1. cadmium-doped wurtzite ZnO (4.17% of cation sites), fully relaxed, single Zn46Cd2O48 SQS: DFT (LDA) (remark: not checked against measurements) ε_⊥^S (static, E ⊥ c) 9.64, static dielectric constant along c at fixed strain 10.36
2. boron-doped wurtzite AlN (4.17% of cation sites), (0001) film, -2% biaxial strain, one Al46B2N48 SQS: r2SCAN+rVV10 (remark: not checked against measurements) ε_⊥^S (static, E ⊥ c) 7.64, static dielectric constant along c at fixed strain 9.02
3. wurtzite GaN with Ca on 4.17% of the cation sites and Si on 4.17% of the cation sites, stress-free, one quasi-random Ga44Ca2Si2N48 cell: DFT (LDA) (remark: not checked against measurements) ε_⊥^S (static, E ⊥ c) 9.90, static dielectric constant along c at fixed strain 10.88
4. layer-ordered wurtzite AlN with Sc on 50% of cation sites, all in every second (0001) cation layer, Al24Sc24N48 periodic cell, no epitaxial constraint, relaxed lattice: DFT (LDA) ε_⊥^S (static, E ⊥ c) 10.89, static dielectric constant along c at fixed strain 13.28
5. wz-AlN:Sr,Ti with 4.17% Sr and 4.17% Ti as percentages of all cation sites, fully relaxed, single Al44Sr2Ti2N48 SQS: DFT (LDA) ε_⊥^S (static, E ⊥ c) 8.85, static dielectric constant along c at fixed strain 11.21
6. wz-Al0.75Sc0.25N:Ca,Si with 4.17% Ca and 4.17% Si as percentages of all cation sites, fully relaxed, single Al32Sc12Si2Ca2N48 SQS: DFT-HSE06 ε_⊥^S (static, E ⊥ c) 9.17, static dielectric constant along c at fixed strain 12.29
7. wurtzite AlN with Si on 2.08% of the cation sites and C on 2.08% of the anion sites, fully relaxed, single Al47SiCN47 SQS: DFT (LDA) ε_⊥^S (static, E ⊥ c) 8.14, static dielectric constant along c at fixed strain 9.66
8. wurtzite AlN with Ca on 8.33% of the cation sites and V on 4.17% of the cation sites, stress-free, one quasi-random Al42Ca4V2N48 cell: r2SCAN+rVV10 ε_⊥^S (static, E ⊥ c) 8.82, static dielectric constant along c at fixed strain 10.58
9. gadolinium-doped wurtzite Al0.75Sc0.25N (8.33% of cation sites), fully relaxed, single Al32Sc12Gd4N48 SQS: DFT-PBEsol ε_⊥^S (static, E ⊥ c) 10.39, static dielectric constant along c at fixed strain 14.26
10. gallium-doped wurtzite Al0.67Sc0.33N (16.7% of cation sites), (0001) film, 0% biaxial strain, one Al24Sc16Ga8N48 SQS: DFT-PBEsol (remark: not checked against measurements) ε_⊥^S (static, E ⊥ c) 10.30, static dielectric constant along c at fixed strain 13.91
11. wurtzite AlN with Y on 33.3% of the cation sites, (0001) film at -2% biaxial strain, one quasi-random Al32Y16N48 cell: DFT-PBEsol (remark: not checked against measurements) ε_⊥^S (static, E ⊥ c) 10.88, static dielectric constant along c at fixed strain 13.28
12. w-AlN with 6.25% Si and 2.08% compensating vacancies on the cation sublattice, (0001) film, +2% biaxial strain, one Al44Si3N48 SQS: DFT-PBEsol (remark: not checked against measurements) ε_⊥^S (static, E ⊥ c) 8.81, static dielectric constant along c at fixed strain 10.51